First-principles data

PBEsol ΔSCF on r2SCAN+rVV10 geometries run on clean (111) surface of iridium, surface Ir atom (bonded to 9 Ir, and to Cl of the adsorbate; 0.1 Å above the adsorbate-free surface's top heavy atom; one of 2 alike) beside intact adsorbed InCl3, surface coverage 0.98 nm⁻² (remark: its lab check passed, but had no case like this; at best metastable, as a reacted form is lower) finished: Ir 4f7/2 BE (vs. E_F, one-point calibration to experiment) = 60.62 eV, iridium 4f7/2 core-electron binding energy shift (ΔCEBE) from the same level in the substrate = -0.19 eV